Computed values

r2SCAN+rVV10 predicts that the (100) facet of BaPdGeSi2 (#107) (slab thickness = 8.8 Å) (remark: doubtful: it includes the strain energy of another functional's geometry) has a γ_surf of 0.96 J/m2.
DFT-r2SCAN gives the (110) facet of MnAu2Ga (#225) (slab thickness = 4.5 Å) a γ_surf of 0.82 J/m2.
r2SCAN+rVV10 gives the (010) facet of double perovskite lanthanum zinc titanate (slab thickness = 11.2 Å) a γ_surf of 1.39 J/m2.
DFT-PBEsol predicts that the (100) facet of TiNbMoCo (#44) (slab thickness = 8.0 Å) has a γ_surf of 2.76 J/m2.
DFT-HSE06 predicts that the (100) facet of NiAlNO (#129) (slab thickness = 5.3 Å) (remark: doubtful: it includes the strain energy of another functional's geometry) has a γ_surf of 0.48 J/m2.
DFT-HSE06 predicts that the (010) facet of LaAsP (#14) (slab thickness = 13.4 Å) (remark: doubtful: it includes the strain energy of another functional's geometry) has a γ_surf of 0.81 J/m2.
PET-OMat-S (machine-learned potential) gives the (100) surface of NbRhNi (Amm2) (5.8 Å film) a γ_surf of 2.30 J/m2.
SevenNet-l3i5 (machine-learned potential) predicts that the (110) facet of MoAl (#227) (slab thickness = 4.4 Å) has a γ_surf of 1.77 J/m2.
SevenNet-0 (machine-learned potential) gives the (11-20) facet of CaSn2 (#166) (slab thickness = 6.6 Å) a γ_surf of 0.49 J/m2.
DFT-r2SCAN predicts that the (100) surface of WZnAl2 (I-4m2) (7.4 Å film) has a γ_surf of 2.39 J/m2.
DFT-PBEsol predicts that the (110) facet of InSn3Se4 (#123) (slab thickness = 11.8 Å) has a γ_surf of 0.23 J/m2.
DFT-PBEsol gives the (101) surface of PdNiSn4 (P4/mmm) (3.7 Å film) a γ_surf of 0.73 J/m2.
r2SCAN+D3(BJ)-ATM gives the (110) facet of CaMgLa2 (#123) (slab thickness = 14.1 Å) a γ_surf of 0.79 J/m2.
BEEF-vdW gives the (010) facet of Mg5Rh6Te (#65) (slab thickness = 6.6 Å) (remark: doubtful: it includes the strain energy of another functional's geometry) a γ_surf of 1.61 J/m2.
DFT-r2SCAN gives the (001) facet of Au6CuIn2 (#136) (slab thickness = 6.0 Å) a γ_surf of 0.99 J/m2.
DFT-HSE06 gives the (11-20) surface of InAl3Sb4 (R3m) (4.4 Å film) a γ_surf of 0.46 J/m2.